Task: estimate the r²SCAN+rVV10 result for the rearranged β-Si₃N₄(0001) surface, initially clean, in which 3 O take the place of 2 N at 2.0 locations per nm² (1.50 nm² slab cell) (remark: a rebuilt layer, which a real surface needn't reach; the slab may be too thin).
Answer: average O-Si distance for added O with 2 bonded Si neighbors 1.648 Å